{"formula": "wurtzite ZnO", "case": "phosphorus at the oxygen position, charge state -1, C_3v symmetry", "xc": "PBEsol at r²SCAN's lattice", "interatomic distance d_P–Zn from the defect P, averaged over 4 adjacent Zn atoms [Å]": 2.212}